According to LDA, a nanosheet of Sc₂SeTe₂ in R3m (2 layers) (remark: doubtful) has an electron affinity of 4.98 eV.